Calculated properties

[r2SCAN meta-GGA] Y2CoReCSi2 in Cm: mean distance from the Re site to its first shell of neighbours = 1.888 Å
[OFR2] tetragonal Y2Ge2O7: calculated smallest direct gap = 4.059 eV